Computed values

Q: What does r2SCAN meta-GGA give for Cu5Ge (C2/m)?
A: The imaginary part of the interband dielectric function at 0.5 eV is 59, the imaginary part of the interband dielectric function at 0.75 eV is 39, the imaginary part of the interband dielectric function at 1 eV is 28, the imaginary part of the interband dielectric function at 1.25 eV is 21, the imaginary part of the interband dielectric function at 1.5 eV is 13 and the imaginary part of the interband dielectric function at 2 eV is 11.